DFT results

- Co (Fm-3m), unsupported Ø 0.47 nm nanowire with [111] axial orientation, made, longitudinal transport at 300 K, 10 atoms per period: r2SCAN on rescaled PBEsol geometries (remark: not checked against measurements; partly reconstructed from the ideal cut; a lower magnetic state may have been missed; the density wasn't fully converged) conductance in the ballistic limit 2.46 G₀, ballistic Landauer conductance per cross-sectional area G/A 1.07 ×10¹⁵ S/m², ballistic conductance per unit area normalised by its bulk value 0.869, conductivity ratio σ/σ$_{bulk}$ assuming equal, constant relaxation times 0.968, ratio of majority-spin to total ballistic conductance 61 %
- sapphire (Al$_2$O$_3$), Ga–La complex (Ga$_{Al}$–La$_{Al}$), charge +1, spin 1/2, about C1 symmetry, nucleus: La with 10 O at 2.14 to 3.04 Å, part of the defect, 4.16 Å from the atom with the most spin: PBEsol on HSE06 geometries Voronoi spin population of the atom 0.035 electrons
- β-Si3N4 (P63/m), P on Si's site next to interstitial O, net spin 1 μB at charge 0 and 0 μB at charge -1: r²SCAN (remark: it has rearranged away from the named sites; such energies were too low in their lab check) E$_{em}$ for electron capture at q = 0 (vertical, if radiative) 3.02 eV, E$_{opt}$ (vertical), electron photoionization to the conduction band from charge -1 4.65 eV, E$_{em}$ for hole capture at q = -1 (vertical, if radiative) 0.34 eV, optical ionization energy (vertical) for hole detrapping from charge 0 1.97 eV
- shorted KNbO$_3$-based FeCAP (P4mm phase, (001) orientation) with Ag(001) electrodes, 17 cation planes thick, ending in NbO2, fcc Ag strained to fit the film, started as one domain, polarity named as it started, at the interface that the polarization points away from: r2SCAN+rVV10 (remark: not checked against measurements; the film split into two opposed domains, so its polarization and field are only means) interfacial separation (outermost film cations to first electrode plane) 2.72 angstrom, Δz$_{buckling}$ (first electrode layer) 0.00 angstrom, Bader charge per unit area of the electrode half nearer the interface 0.64 e/nm², average net charge on the film's outermost oxygen atoms from Bader analysis -1.22 e, maximum height of the film's O atoms above its outermost cation plane 0.24 angstrom